At the DFT-r2SCAN level, V4Fe4Bi3Sb [P-43m] shows a volume of 16.7 Å3/atom.